{"compound": "amorphous Ga2O3", "system": "O atom (bonded to 3 Ga; 2.56 Å from the defect) at an O vacancy holding two H (charge +2; as one H on metal and a hydroxyl; the missing O was bonded to 3 Ga; nearest metals Ga at 1.8 Å, Ga at 1.9 Å, Ga at 2.4 Å, Ga at 3.1 Å and Ga at 3.5 Å)", "method": "r2SCAN", "remark": "such values missed their lab check; a learned potential made the glass", "quadrupole coupling C_Q of ¹⁷O [MHz]": 6.77, "field-gradient asymmetry η": 0.37}
{"compound": "amorphous InGaZnO₄", "system": "O atom (bonded to 2 In and 1 Zn; 3.38 Å from the defect) at an O vacancy (charge 0; the missing O was bonded to 1 In, 1 Ga and 1 Zn; nearest metals In at 1.8 Å, Zn at 1.9 Å, Ga at 2.3 Å, In at 2.9 Å and In at 3.5 Å)", "method": "LAK on r²SCAN geometries", "remark": "such values missed their lab check; a learned potential made the glass", "quadrupole coupling C_Q of ¹⁷O [MHz]": 4.78}
{"compound": "amorphous In-Ga-Zn oxide (In:Ga:Zn = 1:2:1)", "system": "O atom (bonded to 4 Zn at 1.88 to 2.33 Å), defect-free, quenched sample 3", "method": "r2SCAN", "remark": "such values missed their lab check; a learned potential made the glass", "quadrupole coupling C_Q of ¹⁷O [MHz]": 2.45, "field-gradient asymmetry η": 0.69}
{"compound": "amorphous InGaZnO_x (In/Ga/Zn molar ratio 2/2/1)", "system": "O atom (bonded to 2 In and 1 Ga at 1.82 to 2.11 Å), pristine structure from quench run 3", "method": "r²SCAN with semicore states", "remark": "such values missed their lab check; a learned potential made the glass", "quadrupole coupling C_Q of ¹⁷O [MHz]": 5.10}
{"compound": "amorphous In-Ga oxide (In:Ga = 1:1)", "system": "O atom (bonded to 1 In and 2 Ga; 3.75 Å from the defect) at an O vacancy holding one H (charge -1; as H on metal; the missing O was bonded to 4 In; nearest metals In at 2.1 Å, In at 2.3 Å, In at 2.3 Å, In at 2.6 Å and Ga at 3.1 Å)", "method": "HSE06 on r²SCAN geometries", "remark": "such values missed their lab check; a learned potential made the glass; it may ionize in a larger cell; metals trap two of the electrons, and in HSE06 such forms are almost never as stable as charge +1", "quadrupole coupling C_Q of ¹⁷O [MHz]": 5.37}
{"compound": "amorphous oxide of Ga and Zn in the atomic ratio 2:1", "system": "O atom (bonded to 3 Ga at 1.83 to 1.89 Å), pristine structure from quench run 2", "method": "LAK on r²SCAN geometries", "remark": "such values missed their lab check; a learned potential made the glass", "quadrupole coupling C_Q of ¹⁷O [MHz]": 4.80}
{"compound": "amorphous In-Ga-Zn oxide (In:Ga:Zn = 3:1:1)", "system": "O atom (bonded to 2 In and 1 Ga at 1.83 to 2.18 Å), defect-free, quenched sample 2", "method": "LAK on r²SCAN geometries", "remark": "such values missed their lab check; a learned potential made the glass", "quadrupole coupling C_Q of ¹⁷O [MHz]": 3.48}
{"compound": "amorphous InGaZnO_x (In/Ga/Zn molar ratio 2/1/1)", "system": "O atom (bonded to 2 In and 2 Zn at 2.04 to 2.21 Å), pristine structure from quench run 6", "method": "LAK on r²SCAN geometries", "remark": "such values missed their lab check; a learned potential made the glass; the sign means little, as η is near 1", "quadrupole coupling C_Q of ¹⁷O [MHz]": 1.00}
{"compound": "amorphous InGaZnO_x (In/Ga/Zn molar ratio 4/2/3)", "system": "O atom (bonded to 1 In, 2 Ga and 1 Zn at 1.86 to 2.17 Å), pristine structure from quench run 1", "method": "r2SCAN", "remark": "such values missed their lab check; a learned potential made the glass", "quadrupole coupling C_Q of ¹⁷O [MHz]": 2.96, "field-gradient asymmetry η": 0.84}